{"formula": "Si migration along the Si⁰–Si²⁺–O path at the Si(001)/SiO₂ interface under +3.2% strain (model A, entry 3, Si–Si = 2.40 Å, ∠Si–O–Si = 126°)", "xc": "HSE06", "energy change in the hop [eV]": 0.05}
{"formula": "germanium migrating along the Si(0)-Si(III)-O linkage at the interface between (110) silicon and SiO₂ (model B, entry 12, 2.35 Å Si-Si bond, 128° Si-O-Si angle)", "xc": "HSE06", "energy change in the hop [eV]": 0.870}
{"formula": "O→(NH)_O hop of C across Hf_Si (Hf for Si⁴⁺) at the Si(001)–SiO₂ boundary (model A, site 6, θ(Si–O–Si) = 131°, 137°)", "xc": "PET-MAD (a learned potential)", "energy change in the hop [eV]": -2.64}
{"formula": "As hopping along Si⁰-Si¹⁺-O at a Si(110)/SiO2 interface, model B (entry 29: Si-Si 2.41 Å, Si-O-Si 133°) at -1.2% strain", "xc": "HSE06", "energy change in the hop [eV]": -0.250}
{"formula": "As diffusion path Se–O–Si⁴⁺ across bridge 6 (∠Si–O–Si = 131°) in Si(110)/SiO₂ interface model A with Se substituting for Si³⁺", "xc": "PET-MAD (a learned potential)", "energy change in the hop [eV]": -1.02, "migration barrier [eV]": 0}
{"formula": "Si⁰–Si²⁺–O migration pathway for oxygen in model B of the interface between (001) silicon and SiO₂ (entry 35: Si–Si = 2.42 Å, Si–O–Si = 145°) with +2.0% applied strain", "xc": "r²SCAN (CP2K, on a learned potential's structure, mesh: 2)", "energy change in the hop [eV]": 5.85}
{"formula": "phosphorus jump along the O–Ge–O linkage, where germanium replaces Si⁴⁺, around site 32 in model A of the Si(001)–SiO₂ interface (Si–O–Si bond angles 167° and 165°)", "xc": "HSE06 (VASP, on a learned potential's structure, mesh: 2, spin orbit: False)", "energy change in the hop [eV]": -0.240}
{"formula": "elementary carbon jump along O–Si⁴⁺–O in the amorphous SiO₂ network (model A, around site 79, intertetrahedral Si–O–Si angles 137° and 138°)", "xc": "PET-MAD (a learned potential)", "energy change in the hop [eV]": 0.120, "migration barrier [eV]": 2.38}